Computed values

3C-silicon carbide in F-43m, No. 216, H_i, 3C polytype, charge 0, spin 1/2, about Cs symmetry, nucleus: C with 4 Si at 1.88 to 1.89 Å, 3.56 Å from the atom with the most spin, mean of 3 alike
functional: r2SCAN on HSE06 geometries
remark: this charge is never the stable one; the cell is far too small for this state; in a test radical the isotropic part was over 25% off the all-electron value
A_iso(¹³C): 21.8 MHz
dipolar part of the ¹³C hyperfine interaction, (A∥ − A_iso)/2: 0.09 MHz